- (001) orthorhombic platinum silicide surface [Pnma], 8.9 Å thin film: GGA-PBEsol surface energy 1.74 J/m^2
- (112̄0) LaHg₂ surface [P6/mmm], 7.5 Å thin film: revPBE (remark: doubtful: it includes the strain energy of another functional's geometry) surface energy 0.63 J/m^2
- AlN [Fm-3m], (001) surface, 6.1 Å film: GGA-PBE (remark: doubtful: it includes the strain energy of another functional's geometry) surface energy 1.24 J/m^2
- (001) β-iron monoboride surface, 4.0 Å thin film: r²SCAN (remark: doubtful: it includes the strain energy of another functional's geometry) surface energy 2.45 J/m^2
- (110) TiZrCN surface [P4/mmm], 4.5 Å thin film: LDA (remark: doubtful: it includes the strain energy of another functional's geometry) surface energy 1.84 J/m^2
- (111) face-centered cubic zirconium surface, 7.7 Å thin film: GGA-PBE surface energy 1.54 J/m^2; vs lab value: Zr (α (hcp), P63/mmc): mean surface energy = 1.9 J/m²
- hawleyite (cadmium sulphide), (110)-oriented surface, 12.4 Å thin film: PW91 (remark: doubtful: it includes the strain energy of another functional's geometry) surface energy 0.36 J/m^2
- (112̄0) ordered In₀.₅Al₀.₅N surface [P3m1], 9.9 Å thin film: PBE+D4 (remark: doubtful: it includes the strain energy of another functional's geometry) surface energy 1.62 J/m^2
- CaMgO4 [P21/c], (001) surface, 7.8 Å film: GGA-PBE (remark: doubtful: it includes the strain energy of another functional's geometry) surface energy 0.62 J/m^2
- (0001) scandia surface [R3̄c], 9.4 Å thin film: GGA-PBEsol surface energy 1.32 J/m^2
- (100) LaSi₂TaO₈ surface [I4̄m2], 6.9 Å thin film: r²SCAN surface energy 0.58 J/m^2
- tetrataenite (NiFe), (110)-oriented surface, 8.8 Å thin film: EAM (force field) surface energy 1.90 J/m^2